Simulation summary

## bare Mo(110) versus amorphous Ta2O5 with 4.7 OH per nm², initial uptake of Mo(CO)6 with no inhibitor, precursor at 10 Pa
transition-state theory on optB88-vdW//r2SCAN+rVV10 (no better than guessing on published processes) results
remark: r2SCAN+rVV10 missed its lab check on sticking probabilities; first steps on ideal surfaces, not a film's selectivity; one patch of a glass that a learned potential made; the slab has a lower form; this approach missed its lab check on selectivity; uptake on Mo(110) may be too high
log10 of the uptake rate on Mo(110) over that on Ta2O5 (150 °C): 9.4
log10 of the uptake rate on Mo(110) over that on Ta2O5 (250 °C): 8.5
log10 of the uptake rate on Mo(110) over that on Ta2O5 (350 °C): 7.8